Computed values

compound & symmetry & case & theory & remark & (+1/−1) defect level above the top of the valence band [eV] & (+1/−1) defect level below the bottom of the conduction band [eV] & (−1/−3) defect level above the top of the valence band [eV] & (−1/−3) defect level below the bottom of the conduction band [eV] \\
\hline
GeAt$_4$O$_{12}$ & P-1, No. 2 & Ge$_{\mathrm{At}}$, Wyck. 2i, x/a = 0.01, y/b = 0.72, z/c = 0.33 & HSE06 hybrid DFT & further charges may be stable & 0.84 & 2.46 & 2.24 & 1.07 \\